compound, symmetry, system, method, remark, surface energy [J m-2]
Ag2Te3, Immm, "(001) surface, 9.9 Å film", HISS, doubtful: it includes the strain energy of another functional's geometry, 0.16
Pt8PdAl2, C2/m, "(001) surface, 11.9 Å film", optB88-vdW, doubtful: it includes the strain energy of another functional's geometry, 2.03